{"formula": "H interstitial in amorphous In-Ga-Sn-O (In:Ga:Sn = 4:1:1)", "case": "155-atom sample no. 4, Fermi level at the conduction band minimum, against ½H2", "xc": "DD-PBE0", "remark": "a learned potential made the glass; not checked against measurements", "formation energy at the most stable site (charge +1) [eV]": -1.33, "formation energy at the most stable site (charge -1, counting only the hydride at -1) [eV]": 0.64}